DFT results

| crystal | space group | case | functional | a-axis lattice constant [Å] | unit cell dimension c [Å] | ρ_calc [g cm⁻³] | average nearest-neighbor distance ⟨dNN⟩ [Å] | shortest Al–X distance (X in the first shell) [Å] | maximum first-shell Al–neighbour separation r_max [Å] |
|---|---|---|---|---|---|---|---|---|---|
| Al2Ga2N3As | P3m1 | P = 20 GPa | r²SCAN | 3.177 | 10.83 | 5.444 | 1.932 | 1.853 | 1.895 |